[r2SCAN] CsRbMg3SiAs4 (P2, No. 3), applied [010]–[100] shear of +4.5%: energy relative to the unstrained cell = 4.847 meV/atom, shear stress = 1.234 GPa
[PBEsol+DMFT] B2 NiMn (Pm-3m), +1.5% uniaxial strain along [111]: largest lasting moment of a d shell in the paramagnet = 3.658 μB, largest instantaneous moment of a d shell = 3.786 μB
[MS0] NbCo3 (Fmmm, No. 69): volume = 12.4 Å³/atom
[PBEsol] CrAu5 (P4/mmm) (remark: not the ground state): density of states within about 0.2 eV of the Fermi level = 0.638 states/eV per atom, spin polarisation near the Fermi level = 43.15 %, shear modulus (Hill average) = 30.68 GPa, Young's modulus (Hill average) = 86.46 GPa, elastic constant C11 = 192.3 GPa, elastic constant C12 = 131.4 GPa
[r2SCAN] MgCd3O4 (I4/mmm): energy of formation = -1.64 eV/atom
[HSE06] B5N3PAs (Imm2), +0.75% shear strain between [001] and [100] (remark: without LO-TO splitting): top optical phonon = 1067 cm-1
[rVV10] HfPt4Se9Te (P3m1, No. 156), biaxially strained by +0.8% in the (0001) plane: volume = 23.3 Å³/atom
[PBEsol] CsKAuAs (P21/m, No. 11), under 2 GPa: lowest optical phonon at the zone centre (negative if imaginary) = 44.78 cm⁻¹